First-principles data

the aqueous cleavage of the W-O bond of WO2(OH)-OWO2OH (a cluster model of WO3) by OH⁻, 4 further explicit waters, etchant at 1 mol/L, hydrolysis
functional: r²SCAN-D4/SMD//B3LYP-D4
remark: this method missed its lab check; includes the metal's uptake of water; the metal may hold too few waters; forms with a further bridge, which can be much lower, were left out
free energy barrier to W–O bond breaking measured from the isolated reactants at 25 °C: -88.7 kJ/mol

wet-chemical oxidation of the Si-H bond in SiH3-H with an aqueous H2SO5 solution, concerted oxidation pathway, 3 extra explicit waters, 1 mol L⁻¹ pre-associated etchant
functional: ωB97M-V/C-PCM//B3LYP-D4
remark: this method missed its lab check; probably too high, as this functional overestimates saddles with a long O-O bond
free energy barrier from the separated reactants at 25 °C for forming Si–O and H–O bonds and breaking Si–H and O–O bonds with transfer of 2 H: 160.2 kJ/mol

nucleophilic cleavage of the Si–Br bond in Si(SiH3)3–Br (a cluster model for Si following a halogen etch) by the F⁻ anion in aqueous media, no additional explicit H2O molecules, 1 mol/L etchant, direct route without an adduct
functional: ωB97M-V/SMD//B3LYP-D4
remark: this method missed its lab check; no saddle was found, so a constrained structure stands in for it; with so few waters the separated reactants lie too high, so the etchant seems too reactive
ΔG‡ relative to separated reactants (Si-F forming, Si-Br breaking, 25 °C): 19.2 kJ/mol

the aqueous cleavage of the Si-Cl bond of Si(SiH3)3-Cl (a cluster model of silicon after a halogen's etch) by OH⁻, 1 further explicit water, etchant at 1 mol/L, direct path with no adduct
functional: r²SCAN-D4/SMD//B3LYP-D4
remark: this method missed its lab check; no saddle was found, so a constrained structure stands in for it; with so few waters the separated reactants lie too high, so the etchant seems too reactive
activation free energy with respect to the isolated reactants at 25 °C (Si–Cl scission with Si–O formation and H transfer): 28.7 kJ/mol

peroxyacetic acid/HF oxidation of the Ge-Ge bond in Ge(GeH3)3-GeH3, a cluster model of germanium, in water, concerted oxidation pathway, 3 extra explicit waters, 1 mol L⁻¹ pre-associated etchant
functional: ωB97M-V/C-PCM//B3LYP-D4
remark: this method missed its lab check; probably too high, as this functional overestimates saddles with a long O-O bond
free-energy barrier relative to infinitely separated reactants, 2 Ge-O bonds form, Ge-Ge breaks, O-O breaks, 25 °C: 162.5 kJ/mol